Calculated properties

MACE-MPA-0 (machine-learned potential) gives Pb replacing Al (site 2 of 2) in ordered LaIn0.2Al0.8 (space group P4/mmm) (1 in every 16 substituted) a substitution energy of -0.18 eV. PET-OMAD-S (machine-learned potential) predicts that Mo substituting for Ti in Ti3AuH3 (space group Pm-3n) (1 in 12) has a substitution energy of 1.13 eV. N12-SX gives AlV3 (space group P4/mmm) a density of states within about 0.4 eV of the Fermi level of 0.523 states/eV per atom. TPSS gives Mo3SSe4Te (space group Cm) (remark: doubtful: it includes the strain energy of another functional's geometry) a formation energy of -0.63 eV/atom. DFT (PBEsol) gives the (100) surface of GeO4Ra2 (space group I4/mmm) (t_film = 10.1 Å) an electron affinity of 2.29 eV. HSE06 hybrid DFT predicts that a neutral Zr vacancy in Be17Zr2 (space group R-3m) (38-atom simulation cell) has a density of states within about 0.4 eV of the Fermi level of 0.143 states/eV per atom. HSE12s gives the (11-20) surface of Al3BN2P2 (space group P3m1) (4.9 Å film) a computed smallest direct gap of 2.179 eV. HSE06 hybrid DFT gives a (100)-oriented film of BiCuO3 (~10 Å thick, indexed on the ordered crystal's axes, outermost Bi replaced by As) an electron affinity of 6.60 eV. HSE06 hybrid DFT gives the (100) surface of CaAgAsO4 (space group I-4) (8.4 Å film) a computed band gap of 3.44 eV. r²SCAN+rVV10 predicts that the (001) surface of WRu2 (space group I41/amd) (5.9 Å film) (remark: doubtful: it includes the strain energy of another functional's geometry) has a surface energy of 3.88 J/m2. PET-OMAD-S (machine-learned potential) predicts that Ga4MoRh5 (space group P4/mmm) has a bulk modulus of 206 GPa. DFT-LDA gives a 2D sheet of ordered Ga2S1.5Te1.5 (space group Cm) (N = 2 layers) a cleavage energy of 0.21 J/m2. r2SCAN meta-GGA gives Ir4Rh5 (space group I4/mmm) a lattice constant a of 8.104 Å, a lattice constant c of 3.819 Å, a density of 17.00 g/cm³, a mean distance to the nearest neighbour of 2.679 Å and a shortest distance between two atoms of 2.661 Å. r2SCAN meta-GGA gives GeNiPt5Si2 (space group I-4m2) a computed band gap of 0.00 eV. HSE06 hybrid DFT predicts that the (100) surface of Al2Au3 (space group Pnma) (t_film = 6.0 Å) has a work function of 4.38 eV. r2SCAN meta-GGA predicts that H replacing O (next to 2 Zr) in PZT 50/50 (space group Cm) (1 in every 18 substituted) has a substitution energy of 4.84 eV.